Simulation summary

Crystal & Space group & System & Functional & Remark & E$_{form}$ [eV] \\
\hline
SrPtNiGa2 & P4/nmm & neutral Ni vacancy, 30-atom cell, from the pure elements & DFT-HSE06 & doubtful: it includes the strain energy of another functional's geometry & 0.46 \\
LaCu$_{4}$In & #216 & neutral La-on-Cu antisite, 24-atom host supercell, chemical potentials taken from the elemental phases & r²SCAN+SOC & - & 2.47 \\
Mo$_{2}$S$_{3}$Se & #160 & neutral S-on-Se antisite (site 1 of 2), 36-atom host supercell, chemical potentials taken from the elemental phases & r²SCAN+D3(BJ)+SOC & doubtful: it includes the strain energy of another functional's geometry & -0.55 \\
Cd$_{4}$S$_{3}$Se & #6 & neutral interstitial Cd, 32-atom host supercell, chemical potentials taken from the elemental phases & SevenNet-0 (machine-learned potential) & - & 1.16 \\
Ir$_{5}$Co$_{4}$ & #139 & neutral interstitial C, 27-atom host supercell, chemical potentials taken from the elemental phases & DFT-PBEsol & not the ground state & 0.54 \\
MgCu2P2O8 & P1 & neutral Cu vacancy (site 2 of 2), 26-atom cell, from the pure elements & GAM & doubtful: it includes the strain energy of another functional's geometry & 2.94 \\
Ca3Ru4Ga4 & I-43m & neutral Ca-on-Ru antisite, 33-atom cell, from the pure elements & DFT-PBEsol & - & 1.34 \\
Ge$_{8}$SiC & #44 & neutral missing Ge atom (site 7 of 8), 50-atom host supercell, chemical potentials taken from the elemental phases & DFT-PBEsol & - & 1.30 \\
Ni$_{6}$AlTe$_{2}$ & #8 & neutral interstitial Al, 36-atom host supercell, chemical potentials taken from the elemental phases & DFT-HSE06 & doubtful: it includes the strain energy of another functional's geometry & 0.01 \\
SrMgPd2Ga & I-4m2 & neutral Pd vacancy, 25-atom cell, from the pure elements & DFT-HSE06 & doubtful: it includes the strain energy of another functional's geometry & 1.72 \\
Cd2Sn2As3Sb & C2 & neutral Sn-on-Sb antisite, 32-atom cell, from the pure elements & SCAN & doubtful: it includes the strain energy of another functional's geometry & 0.63 \\
FeNi$_{5}$B$_{6}$ & #38 & neutral Fe-on-Ni antisite (site 2 of 3), 36-atom host supercell, chemical potentials taken from the elemental phases & r²SCAN+rVV10 & doubtful: it includes the strain energy of another functional's geometry & -0.06 \\